First-principles data

## HgCd3BeS5 in P1, triclinic
SevenNet-0 (machine-learned potential) results
bulk modulus B0: 55 GPa

## Ga3AlZn4Ag4Te12 in P1, triclinic
PET-OMat-S (machine-learned potential) results
bulk modulus B0: 41 GPa

## AlPtY2 in P4/mmm, tetragonal
DFT-PBEsol results
bulk modulus B0: 87 GPa

## Pb4AsI5 in C2/m
PET-MAD-S 1.6+D3(BJ) (machine-learned potential) results
bulk modulus B0: 20 GPa

## Sc5GeS4 in I4/m, tetragonal
PET-OMat-S (machine-learned potential) results
bulk modulus B0: 94 GPa

## Au6CsFrSe4 in C2/m, monoclinic
DFT-r2SCAN results
bulk modulus B0: 13 GPa

## KNaTaNbS6 in P1
DFT-PBEsol results
bulk modulus B0: 35 GPa

## Fe2Ti5Ta in P-4m2, tetragonal
EAM (force field) results
bulk modulus B0: 135 GPa

## Sn8Pd7 in P2/m, monoclinic
PET-MAD-S 1.6 (machine-learned potential) results
bulk modulus B0: 85 GPa

## Al5GaSe6 in Cm
PET-OMAD-S+D3(BJ) (machine-learned potential) results
bulk modulus B0: 39 GPa

## Ga4TeSe2S in Pm, monoclinic
PET-OMAD-S+D3(BJ) (machine-learned potential) results
bulk modulus B0: 37 GPa

## La3YCu4S4Te4 in P1
DFT-r2SCAN results
bulk modulus B0: 66 GPa

## Cr9WMo3 in R3m, rhombohedral
PET-OMat-S (machine-learned potential) results
bulk modulus B0: 231 GPa

## InAgMg2Se4 in I-42m, tetragonal
DFT-HSE06 results
bulk modulus B0: 49 GPa

## HfSc2Ge2 in P4/mbm, tetragonal
DFT-PBEsol results
bulk modulus B0: 102 GPa

## AuAg3Se2 in R32, rhombohedral
PET-OMAD-S (machine-learned potential) results
bulk modulus B0: 66 GPa